| Formula | Case | Theory | Remark | Mean reaction energy (from zero up to this coverage) [eV] |
|---|---|---|---|---|
| diamond(111), with one H on each top C atom, after replacing 1.1 H per nm² by Cl | reaction H(surface) + 1/2 Cl2(g) → Cl(surface) + 1/2 H2(g), 0.88 nm² surface cell | RPBE//r2SCAN+rVV10 | r2SCAN+rVV10 missed its lab check on metals | 0.07 |
| germanium (111) surface, fully chlorine-terminated with one Cl per top Ge atom, after adsorbing 1.6 Cl per nm² | reaction 1/2 Cl2(g) → Cl(surface), 1.25 nm² surface cell | rev-vdW-DF2//r2SCAN+rVV10 | r2SCAN+rVV10 missed its lab check on metals; a rebuilt layer, which a real surface needn't reach | -0.63 |